compound & space group & system & theory & remark & result \\
\hline
tetragonal V2FeB2 & No. 127 & (201)-oriented surface & DFT-r2SCAN & on (201), next to V & ΔE‡_diss(NH3*, r²SCAN) 0.84 eV; transition-state energy ETS for dissociative adsorption of NH3 (r²SCAN) -0.33 eV \\
Sr4Zn3Ga & Pmm2 & (001) surface & DFT-r2SCAN & on the first side of (001), N next to Sr, H to Sr and Zn & ΔE‡_diss(NH3*, r²SCAN) 0.84 eV; activation barrier Ea for dissociative adsorption of NH3(g) calculated with the r2SCAN functional 0.18 eV; DFT-r2SCAN energy of side-by-side NH3 dissociation products -1.66 eV; transition-state energy ETS for dissociative adsorption of NH3 (r²SCAN) 0.184 eV \\
orthorhombic MgAlSi & No. 62 & (210)-oriented surface & DFT-r2SCAN & on (210), N next to Mg, H to Si & ΔE‡_diss(NH3*, r²SCAN) 1.23 eV; activation barrier Ea for dissociative adsorption of NH3(g) calculated with the r2SCAN functional 0.24 eV; transition-state energy ETS for dissociative adsorption of NH3 (r²SCAN) 0.237 eV \\
Ti4O5 & I4/m & (001) surface & DFT-r2SCAN & on (001), next to Ti & ΔE‡_diss(NH3*, r²SCAN) 1.34 eV; activation barrier Ea for dissociative adsorption of NH3(g) calculated with the r2SCAN functional 0.53 eV; DFT-r2SCAN energy of side-by-side NH3 dissociation products -0.82 eV; transition-state energy ETS for dissociative adsorption of NH3 (r²SCAN) 0.527 eV \\
Eu2Ge & Pnma & (001) surface & DFT-r2SCAN & on (001), N next to Eu, H to Eu and Ge & ΔE‡_diss(NH3*, r²SCAN) 0.68 eV; DFT-r2SCAN energy of side-by-side NH3 dissociation products -1.39 eV; transition-state energy ETS for dissociative adsorption of NH3 (r²SCAN) -0.021 eV \\
hexagonal SrCu & No. 194 & (0001)-oriented surface & DFT-r2SCAN & on (0001), N next to Sr, H to Cu and Sr & ΔE‡_diss(NH3*, r²SCAN) 1.13 eV; activation barrier Ea for dissociative adsorption of NH3(g) calculated with the r2SCAN functional 0.53 eV; DFT-r2SCAN energy of side-by-side NH3 dissociation products -1.57 eV; transition-state energy ETS for dissociative adsorption of NH3 (r²SCAN) 0.531 eV \\
tetragonal HfNi2 & No. 139 & (110)-oriented surface & DFT-r2SCAN & on (110), N next to Hf, H to Hf and Ni & ΔE‡_diss(NH3*, r²SCAN) 0.80 eV; transition-state energy ETS for dissociative adsorption of NH3 (r²SCAN) -0.453 eV; DFT-r2SCAN energy of side-by-side NH3 dissociation products -1.67 eV \\
hcp Ti & - & (0001)-oriented surface & DFT-r2SCAN & on (0001) & ΔE‡_diss(NH3*, r²SCAN) 0.41 eV; transition-state energy ETS for dissociative adsorption of NH3 (r²SCAN) -0.596 eV; DFT-r2SCAN energy of side-by-side NH3 dissociation products -3.05 eV \\